Computed values

An In atom (bonded to 5 O and 1 H; to 6 O without the defect; 2.29 Å from the defect) at an O vacancy holding two H (charge +2; as one H on metal and a hydroxyl; the missing O was bonded to 2 In and 1 Ga; nearest metals Ga at 1.8 Å, In at 2.3 Å, In at 2.4 Å, Ga at 3.2 Å and In at 3.4 Å) in reduced-density amorphous InGaZnO4 (ρ = 5.24 g cm⁻³) was studied in DFT (r2SCAN) (remark: not checked against measurements; a learned potential made the glass; without the cell's charged background, about 0.2 eV higher per unit of positive charge; with the core hole its sign may differ), where its initial-state In 1s binding-energy shift (relative to its element's mean in the defect-free film) equals 0.50 eV and its initial-state In 1s binding-energy shift (relative to the same atom without the defect) equals 0.73 eV.